{"formula": "MoTe4Ti", "sg": "P-6m2", "case": "Sc_Mo, 1/4 substitution", "xc": "rev-vdW-DF2", "lattice constant a [Å]": 3.684, "lattice constant c [Å]": 13.62, "mean distance from the doped site to its 6 nearest neighbours [Å]": 2.854, "change in volume per atom [%]": 2.199}
{"formula": "CrTaV4", "sg": "F-43m", "case": "neutral H_i, 24-atom host supercell", "xc": "PBE", "density of states within about 0.4 eV of the Fermi level [states/eV per atom]": 0.683}
{"formula": "BiSb3Se3Te3", "case": "neutral Se vacancy (next to 1 Bi and 5 Sb) in a sheet, 20-atom cell", "xc": "HSE06", "computed widest gap near the Fermi level [eV]": 0.676, "computed gap between filled and empty levels [eV]": 0.434}
{"formula": "TaS2", "case": "neutral S-on-Ta antisite in a sheet, 36-atom cell", "xc": "LDA", "work function [eV]": 5.41}
{"formula": "Au6Cu", "sg": "R-3m", "case": "neutral Au_i, 28-atom host supercell", "xc": "PBE", "density of states within about 0.4 eV of the Fermi level [states/eV per atom]": 0.289}
{"formula": "ordered Ga0.6Al0.4P", "sg": "Cm", "xc": "PET-OMat-S (machine-learned potential)", "volume [Å³/atom]": 20.9}
{"formula": "ordered Mg0.4Zn0.6Te", "sg": "R3m", "case": "Cl_Te (site 4 of 5), 1/20 substitution", "xc": "r2SCAN", "remark": "doubtful: it includes the strain energy of another functional's geometry", "substitution energy [eV]": 0.60}
{"formula": "gamma-CuTi-type AgTi", "case": "(1 1 0) face, 8.1 Å slab", "xc": "WC", "density of states within about 0.2 eV of the Fermi level [states/eV per atom]": 1.147}
{"formula": "FH4N-I", "case": "(10-10) face, 11.3 Å slab", "xc": "PW91", "remark": "doubtful: it includes the strain energy of another functional's geometry", "surface energy [J/m2]": 0.19}
{"formula": "Al3NPAs", "sg": "P3m1", "case": "(11-20) surface, 7.3 Å film", "xc": "PBE", "electron affinity [eV]": 4.00}
{"formula": "ordered Ga0.2Al0.8As", "sg": "Cm", "case": "(0 1 0) face, 8.0 Å slab", "xc": "r2SCAN", "surface energy [J/m2]": 0.82}
{"formula": "CdHgZnTe3", "sg": "Imm2", "case": "(010) surface, 6.7 Å film", "xc": "r2SCAN", "surface energy [J/m2]": 0.26}
{"formula": "PtS4Sn", "sg": "C2/m", "case": "two-dimensional crystal, 4-layer", "xc": "LDA", "electron effective mass [m_e]": 0.47}
{"formula": "GeSeSn2Te2", "sg": "P3m1", "case": "(11-20) face, 4.3 Å slab", "xc": "HSEsol", "computed band gap [eV]": 1.37}
{"formula": "ordered Ta0.5Nb0.5O2", "sg": "Pmmm", "xc": "PBE", "remark": "doubtful: it includes the strain energy of another functional's geometry", "formation energy [eV/atom]": -2.55}
{"formula": "Nb2WMo2", "sg": "R-3m", "xc": "r2SCAN+rVV10", "density of states within about 0.2 eV of the Fermi level [states/eV per atom]": 0.492}
{"formula": "InTe", "case": "(001) thin film, around 9 Å in thickness", "xc": "RPBE", "density of states within about 0.2 eV of the Fermi level [states/eV per atom]": 0.418}
{"formula": "S4SnZr", "sg": "Imma", "case": "neutral H_i, pure-element reservoirs, 24-atom supercell", "xc": "PBEsol", "formation energy [eV]": -0.12}
{"formula": "InLu2Pd2", "case": "(100) thin film, thickness ≈ 8 Å, indices referred to the ordered cell, Hf substituted for the outermost Lu", "xc": "r2SCAN", "work function [eV]": 3.96}
{"formula": "SnSiO4", "sg": "Pc", "case": "(010) surface, 10.7 Å film", "xc": "HSE06@PBE", "electron affinity [eV]": 4.80}
{"formula": "ordered Cs0.5Rb0.5I", "sg": "R-3m", "case": "(11-20) face, 8.1 Å slab", "xc": "HSE06@PBE", "electron affinity [eV]": 1.62}
{"formula": "Al3PAs2", "sg": "Imm2", "xc": "PBE", "bulk modulus [GPa]": 72}
{"formula": "δ-MoN", "sg": "P63mc", "case": "neutral He interstitial, 32-atom cell, N-rich", "xc": "r2SCAN+rVV10", "formation energy [eV]": 4.35}
{"formula": "L12 Ni3Fe", "sg": "Pm-3m", "case": "(111) surface, 6.1 Å film", "xc": "revPBE", "remark": "doubtful: it includes the strain energy of another functional's geometry", "surface energy [J/m2]": 1.82}